DFT results

compound	space group	functional	density of states within about 0.2 eV of the Fermi level [states/eV per atom]	mean Fermi velocity [10⁵ m/s]
1T-NbTe2	P-3m1	vdW-DF2	0.822	3.353